Task: estimate the rev-vdW-DF2 result for the band of the O-H stretch of weakly hydrogen-bonded OH bonded to Si (the higher in wavenumber of 2 such; 2 modes per cell) at the reacting site before the step O-SiMe3* + HfCl4 → O-HfCl3* + SiMe3Cl (earlier: SiMe3(NMe2) binds at O-H and loses NMe2 as HNMe2) on hydroxylated α-cristobalite SiO2(101) (single silanols, 4.9 OH/nm²) (1.6 nm² cell) (remark: not checked against measurements).
Answer: infrared intensity per cell for polarization perpendicular to the surface 1.4 km/mol

Q: What does GGA-PBEsol give for the band of the O-H stretch of hydrogen-bonded OH bonded to two Al (the 4th highest in wavenumber of 4 such; one mode per cell) at the reacting site after the step O-H* + (O)2HfCl2* → (O)3HfCl* + HCl (earlier: HfCl4 binds at O-H and loses Cl as HCl, then the grafted group loses Cl as HCl to another O-H) on hydroxylated α-Al2O3(0001) surface with 15.3 bridging OH groups per nm² (1.4 nm² cell) (remark: not checked against measurements; the product may have lower forms)?
A: The infrared intensity per cell for polarization perpendicular to the surface is 0.2 km/mol.

Task: estimate the GGA-PBEsol result for the band of the bend of CH bonded to two C and O (mixed with the umbrella of CH3 bonded to C; 2 modes per cell) at the reacting site before the step O-AlMe(OiPr)* + H2O → O-Al(OH)(OiPr)* + CH4 (earlier: AlMe2(OiPr) monomer binds at O-H and loses Me as CH4) on a-InGaZnO4 with 6.9 surface OH sites per nm² (1.2 nm² cell) (remark: not checked against measurements; one small patch, and a learned potential made the glass).
Answer: infrared intensity per cell for polarization perpendicular to the surface 0.2 km/mol

Q: What does r²SCAN+rVV10 give for the band of the antisymmetric deformation of GeH3 bonded to Si (4 modes per cell) at the reacting site after the step Ge2H6(g) → GeH3* + GeH3* (at two neighbouring top atoms (bare Si and bare Si)) on otherwise H-covered Si(111) (1.2 nm² cell) (remark: not checked against measurements; the product may have lower forms)?
A: The infrared intensity per cell for polarization perpendicular to the surface is 0.3 km/mol.

Task: estimate the GGA-PBEsol result for the band of the bend of GeH bonded to three Ge (6 modes per cell) at the reacting site before the step O-H* + HfCl4 → O-HfCl3* + HCl on Ge(100)-(2×1), with one OH and one H on each dimer, and every OH on the same side of the row (1.3 nm² cell) (remark: not checked against measurements).
Answer: infrared intensity per cell for polarization perpendicular to the surface 2.0 km/mol

Q: What does GGA-PBEsol give for the band of the rock of CH3 bonded to N (mixed with the Hf-N stretch of N bonded to two C and Hf; skeletal bend at N bonded to two C and two Ru; the 4th highest in wavenumber of 4 such; 2 modes per cell) at the reacting site after the step Hf(NMe2)4 → Hf(NMe2)3* + NMe2* on bare Ru(0001) (1.0 nm² cell) (remark: not checked against measurements; the product may have lower forms)?
A: The infrared intensity per cell for polarization perpendicular to the surface is 4.2 km/mol.

Task: estimate the GGA-PBEsol result for the band of the antisymmetric Mo-C stretch of C bonded to three Mo and O (mixed with the skeletal bend at C bonded to three Mo and O; one mode per cell) at the reacting site after the step CoCp(CO)2 → Co(C5H5)(CO)* + CO* on bare Mo(110) (1.1 nm² cell) (remark: not checked against measurements; the product may have lower forms).
Answer: infrared intensity per cell for polarization perpendicular to the surface 0.1 km/mol

Q: What does r²SCAN+rVV10 give for the band of the bend of NH bonded to two Si (the higher in wavenumber of 2 such; one mode per cell) at the reacting site before the step O-H* + Hf(NMe2)4 → O-Hf(NMe2)3* + HNMe2 on OH/NH-terminated β-Si3N4(0001) (6.0 OH nm⁻², 6.0 NH nm⁻²) (1.5 nm² cell) (remark: not checked against measurements)?
A: The infrared intensity per cell for polarization perpendicular to the surface is 13 km/mol.

Task: estimate the r²SCAN+rVV10 result for the band of the bend of OH bonded to three La (the highest in wavenumber of 3 such; one mode per cell) at the reacting site before the step O-HfCl3* + H2O → O-HfCl2(OH)* + HCl (earlier: HfCl4 binds at O-H and loses Cl as HCl) on hydroxylated h-La2O3(0001) slab carrying 10.0 OH groups per nm² (1.2 nm² cell) (remark: not checked against measurements; one of several forms of this termination).
Answer: infrared intensity per cell for polarization perpendicular to the surface 1.6 km/mol

Task: estimate the rev-vdW-DF2 result for the band of the symmetric Si-B stretch of BH2 bonded to two Si (one mode per cell) at the reacting site after the step B2H6(g) → BH3* + BH3(g) (at the two atoms of one dimer (bare Si and bare Si)) on 2×1-reconstructed (001) face of Si0.25Ge0.75 otherwise covered with hydrogen (2.5 nm² cell) (remark: not checked against measurements; the product may have lower forms).
Answer: infrared intensity per cell for polarization perpendicular to the surface 0.3 km/mol

Q: What does r²SCAN+rVV10 give for the band of the bend of OH bonded to two Hf (the 3rd highest in wavenumber of 4 such; one mode per cell) at the reacting site after the step O-H* + SiCl4 → O-SiCl3* + HCl on hydroxylated monoclinic HfO2(-111) slab carrying 2.3 bridging and 2.3 terminal OH groups per square nanometer (1.3 nm² cell) (remark: not checked against measurements; the product may have lower forms; less sure, as it couples to atoms that were held)?
A: The infrared intensity per cell for polarization perpendicular to the surface is 14 km/mol.

Task: estimate the r²SCAN+rVV10 result for the band of the antisymmetric deformation of CH3 bonded to N (12 modes per cell) at the reacting site after the step O-H* + Hf(NMe2)4 → O-Hf(NMe2)3* + HNMe2 on AlN(10-10) with 1 ML OH atop surface Al and 1 ML H atop surface N (one per site) (0.9 nm² cell) (remark: not checked against measurements; noisy force constants; the product may have lower forms).
Answer: infrared intensity per cell for polarization perpendicular to the surface 11 km/mol

Task: estimate the GGA-PBEsol result for the band of the symmetric Mo-O stretch of O bonded to Mo and three Zn (mixed with the Zn-O stretch of O bonded to Mo and three Zn; one mode per cell) at the reacting site after the step MoO2Cl2 → MoO2Cl* + Cl* on bare wurtzite ZnO(10-10) (1.3 nm² cell) (remark: not checked against measurements; the product may have lower forms).
Answer: infrared intensity per cell for polarization perpendicular to the surface 40 km/mol

Q: What does r²SCAN+rVV10 give for the band of the bend of CH bonded to two C, Ir and Pt (mixed with the C-C stretch of CH bonded to two C, Ir and Pt; C-C stretch of C bonded to three C and Pt; the highest in wavenumber of 5 such; one mode per cell) at the reacting site after the step Pt(MeCp)Me3 → C9H15Pt* + H* (Pt(MeCp)Me3 dissociates at a C-H bond of the ring's methyl) on bare Ir(111) (1.0 nm² cell) (remark: not checked against measurements; the product may have lower forms)?
A: The infrared intensity per cell for polarization perpendicular to the surface is 0.0 km/mol.